Crystal & Symmetry & Case & Method & Remark & Result \\
\hline
gas-phase reaction WCl5 + H2O → WCl4(OH) + HCl & - & - & r²SCAN-D4//PBE0-D3(BJ) & not checked against measurements; spin-orbit coupling is treated only roughly & ΔH(298 K) of reaction -11.6 kJ/mol \\
a-Si₃N₄ slab terminated by NH₂ (4.3 nm⁻²) and NH (4.3 nm⁻²) & - & reaction [C5H7O2]* + RuCpEt(CO)2 → [C5H7O2]Ru(C5H5)Et(CO)* + CO (RuCpEt(CO)2 = dicarbonyl(cyclopentadienyl)(ethyl)ruthenium) at a full inhibitor layer of acetylacetone (enol) (bound by Hacac + NH2* → C5H7O2* + NH3; 3.4 per nm²), 1.16 nm² supercell & r²SCAN+rVV10 & not checked against measurements; its edge-sharing tetrahedra may be unusually reactive; one patch of a glass that a learned potential made; the slab has a lower form & ΔE_r for forming the adsorbed products from the non-interacting reactants 1.22 eV; ΔE_r for non-interacting reactants going to non-interacting products 1.23 eV \\
180° polarization domain wall on (31-40) in wurtzite-structure GaN & - & stepped IDB* (a kink each 3½ cells), propagating through movement of those kinks, under -1% c-plane biaxial strain & r²SCAN+rVV10 & not checked against measurements; small changes of the gap are unreliable & calculated band gap (of a single domain, on the supercell's k-mesh) 2.41 eV; calculated band gap (with the walls, on the supercell's k-mesh) 2.47 eV; valence band maximum relative to that of a single domain -0.02 eV; conduction band minimum relative to that of a single domain 0.04 eV \\
gas-phase dissociation Zn(dmae)2⁺ (rearranged) → Zn(dmae) + dmae⁺ (rearranged) & - & dmae: 2-dimethylaminoethoxo & ωB97M-V//ωB97X-D3(BJ) & not checked against measurements & E_diss at 0 K 1.70 eV \\
P63mc 4H-SiC with 1.56% substitution of C by Sb (7.6×10²⁰ cm⁻³) & - & periodically repeated neutral dopants, h site coordinated by 4 Si, r2SCAN lattice constants of the pristine host, site symmetry 3m, no SOC & HSE06 on r²SCAN geometries & not checked against measurements; another form is close in energy, and other methods may prefer it & rigid-band Fermi level above the CBM of the pristine host at the same electron density 0.288 eV; Fermi-level density of states N(E_F) for the same number of electrons in rigid host bands 5.6e+21 per eV per cm³ \\
clean (0001) facet of Ru & - & reaction [C2H5O]* + Hf(NEtMe)4 → NEtMe* + [C2H5O]Hf(NEtMe)3 (Hf(NEtMe)4 = tetrakis(ethylmethylamido)hafnium) at a full inhibitor layer of ethanol (bound by EtOH → C2H5O* + ½ H2; 5.7 per nm²), less one molecule per cell,, 1.57 nm² supercell & optB88-vdW//r²SCAN+rVV10 & not checked against measurements; the separated products may be too high & ΔE_r for non-interacting reactants going to non-interacting products 0.60 eV \\
the gas-phase reaction PCl2(SMe) → PCl2 + SMe & - & - & r²SCAN-D4//PBE0-D3(BJ) & not checked against measurements & bond dissociation enthalpy, ΔH_298 247.6 kJ/mol \\
NH₂⁺ + GaF₂ + 2e⁻ fragmentation channel of gas-phase GaF₂(NH₂) under electron impact & - & - & ωB97M-V//ωB97X-D3(BJ) & not checked against measurements & 0 K thermochemical threshold energy 14.80 eV \\
Ir(cyclo[CCH2CH2CHCHCH2CH2CH])(EtCp) adsorbed on Si-terminated IrSi(011) (axes b < a < c) & - & - & RPBE//rev-vdW-DF2 & the same calculation in rev-vdW-DF2 missed its lab check & formation energy with Ir(s), CH₄(g) and H₂(g) as reference states 18.36 eV \\
C₂H₄ on the bare rhodium (111) surface & - & molecular adsorption, coverage 1.01 nm⁻² & rev-vdW-DF2 & the same calculation in r2SCAN+rVV10 missed its lab check & binding energy to the surface (negative if bound) -1.27 eV \\
[Ca(OH)(H₂O)₆]+ (solvent: water) & - & capped trigonal prismatic, singlet & ωB97M-V/SMD//B3LYP-D4 with no outer waters & - & WBI of the Ca–O(hydroxide) bond 0.08; smallest Wiberg bond order among the Ca–OH2 bonds 0.03; largest Ca–O(water) Wiberg bond index 0.06 \\
CuAl2 & I4/mcm & Cl trapped at a vacancy of Al, Cl next to 4 Al and 2 Cu & r²SCAN+rVV10 on rescaled r²SCAN geometries & not checked against measurements & E_b of interstitial Cl to the vacancy (no ZPE, E_b > 0 for attraction) 1.60 eV; trapping energy of interstitial chlorine at the vacancy (positive if trapping is favourable, including r2SCAN zero-point energy) 1.60 eV \\